tetragonal CdSnP2(100)/orthorhombic Sr3Sn2O7(100) | r2SCAN+rVV10 | W_sep 0.49 J/m2 | shortest nearest-neighbour distance across the interface 1.70 Å | interfacial dipole 3.34 eV
Ni(111)/Bi2O3(−101) interface | r2SCAN+rVV10 (remark: this method failed a lab check: a work of adhesion's change between two substrates) | W_sep 1.12 J/m2 | effective work of adhesion min(W_sep, 2γ_metal) 1.12 J/m2 | contact angle θ 123 °
tetragonal AlGaAs2(112) [zincblende (110)]/cubic Ge(110), lattice match 2 | r2SCAN+rVV10 | W_sep 2.11 J/m2 | smallest atom-to-atom distance between the two slabs 2.44 Å | interfacial dipole -0.22 eV
orthorhombic Bi2S3(100)/orthorhombic Sb2S3(100) | r2SCAN+rVV10 | W_sep 0.52 J/m2 | shortest nearest-neighbour distance across the interface 3.32 Å | interfacial dipole 0.07 eV
R-3c Al2O3(0001) on Pa-3 RuTe2(111) | r2SCAN+rVV10 | W_sep 0.66 J/m2 | shortest nearest-neighbour distance across the interface 2.72 Å | interfacial dipole 0.52 eV
R-3m As(0001) on P4/mmm TaRu(101) | r2SCAN+rVV10 | W_sep 2.12 J/m2 | shortest nearest-neighbour distance across the interface 2.42 Å | work function of As minus that of TaRu -0.21 eV
rhombohedral GeSb2Te4(0001)/monoclinic SrSiO3(10-1) | r2SCAN+rVV10 | W_sep 0.31 J/m2 | shortest nearest-neighbour distance across the interface 3.03 Å | interfacial dipole 0.10 eV
Fm-3m Mg2Ge(111) on Pnma Sb2S3(100) | r2SCAN+rVV10 | W_sep 0.50 J/m2 | shortest nearest-neighbour distance across the interface 2.47 Å | interfacial dipole -0.91 eV
tetragonal ZnSnP2(110)/cubic Si(110) | r2SCAN+rVV10 | W_sep 2.70 J/m2 | smallest atom-to-atom distance between the two slabs 2.26 Å | interfacial dipole -0.19 eV
Pnma PtSi(100) on Pbcn Mo2C(101) | r2SCAN+rVV10 | W_sep 4.08 J/m2 | shortest nearest-neighbour distance across the interface 2.06 Å | work function of PtSi minus that of Mo2C 1.08 eV
Fddd Sc2Se3(001) on Fm-3m BaS(100) | r2SCAN+rVV10 | W_sep 0.59 J/m2 | shortest nearest-neighbour distance across the interface 2.56 Å | interfacial dipole 1.05 eV
trigonal MgAl2C2(0001)/tetragonal CoF2(101) | r2SCAN+rVV10 | W_sep 1.35 J/m2 | shortest nearest-neighbour distance across the interface 1.79 Å | interfacial dipole -1.25 eV